Calculated properties

Formula	Symmetry	System	Theory	Work function Φ [eV]
Nb₂NiP(100) slab	P2₁/m, #11	no spin	r²SCAN	4.43